Computed values

Formula & Space group & Functional & Density of states within about 0.4 eV of the Fermi level [states/eV per atom] \\
\hline
WPtAl & P4/nmm & DFT-PBEsol & 0.435 \\